Calculated properties

- Ga2 O5 Sr2 in Pbca, orthorhombic: G0W0@r2SCAN (with r2SCAN's spin-orbit coupling added) calculated lowest direct G₀W₀ quasiparticle gap including SOC 5.70 eV, calculated energy difference between the lowest direct and fundamental quasiparticle gaps (G₀W₀ including spin–orbit coupling) 0.00 eV
- PON (phosphorus oxynitride) in I2₁2₁2₁, orthorhombic: G0W0@r2SCAN calculated lowest direct G₀W₀ quasiparticle gap including SOC 8.58 eV, calculated energy difference between the lowest direct and fundamental quasiparticle gaps (G₀W₀ including spin–orbit coupling) 0.52 eV
- Al1 As3 Mg1 Si1 in C222₁, orthorhombic: G0W0@r2SCAN (with r2SCAN's spin-orbit coupling added) calculated lowest direct G₀W₀ quasiparticle gap including SOC 2.35 eV, calculated energy difference between the lowest direct and fundamental quasiparticle gaps (G₀W₀ including spin–orbit coupling) 0.19 eV
- Re1 S4 Tc1 Tl2 in P1, triclinic: G0W0@r2SCAN (with r2SCAN's spin-orbit coupling added) calculated lowest direct G₀W₀ quasiparticle gap including SOC 1.68 eV, calculated energy difference between the lowest direct and fundamental quasiparticle gaps (G₀W₀ including spin–orbit coupling) 0.17 eV
- Ge3 O8 Si1 in Immm, orthorhombic: G0W0@r2SCAN (with r2SCAN's spin-orbit coupling added) calculated lowest direct G₀W₀ quasiparticle gap including SOC 5.31 eV, calculated energy difference between the lowest direct and fundamental quasiparticle gaps (G₀W₀ including spin–orbit coupling) 0.00 eV
- 2H-molybdenum diselenide: G0W0@r2SCAN (with r2SCAN's spin-orbit coupling added) calculated lowest direct G₀W₀ quasiparticle gap including SOC 1.71 eV, calculated energy difference between the lowest direct and fundamental quasiparticle gaps (G₀W₀ including spin–orbit coupling) 0.44 eV
- AlN in F-43m: G0W0@r2SCAN calculated lowest direct G₀W₀ quasiparticle gap including SOC 6.33 eV, calculated energy difference between the lowest direct and fundamental quasiparticle gaps (G₀W₀ including spin–orbit coupling) 0.98 eV
- Hg1 In2 Se1 Te3 in P2₁2₁2₁, orthorhombic: G0W0@r2SCAN (with r2SCAN's spin-orbit coupling added) calculated lowest direct G₀W₀ quasiparticle gap including SOC 0.88 eV, calculated energy difference between the lowest direct and fundamental quasiparticle gaps (G₀W₀ including spin–orbit coupling) 0.00 eV
- rutile-type calcium bromide: G0W0@r2SCAN (with r2SCAN's spin-orbit coupling added) calculated lowest direct G₀W₀ quasiparticle gap including SOC 7.27 eV, calculated energy difference between the lowest direct and fundamental quasiparticle gaps (G₀W₀ including spin–orbit coupling) 0.00 eV
- SrAl2O4 in C2: G0W0@r2SCAN (with r2SCAN's spin-orbit coupling added) calculated lowest direct G₀W₀ quasiparticle gap including SOC 7.41 eV, calculated energy difference between the lowest direct and fundamental quasiparticle gaps (G₀W₀ including spin–orbit coupling) 0.15 eV
- B4 Ba3 Be4 O21 Si4 in Pc, monoclinic: G0W0@r2SCAN (with r2SCAN's spin-orbit coupling added) calculated lowest direct G₀W₀ quasiparticle gap including SOC 9.45 eV, calculated energy difference between the lowest direct and fundamental quasiparticle gaps (G₀W₀ including spin–orbit coupling) 0.18 eV
- Ga2 Li1 Sb1 Te2 in I4̄m2, tetragonal: G0W0@r2SCAN (with r2SCAN's spin-orbit coupling added) calculated lowest direct G₀W₀ quasiparticle gap including SOC 1.16 eV, calculated energy difference between the lowest direct and fundamental quasiparticle gaps (G₀W₀ including spin–orbit coupling) 0.00 eV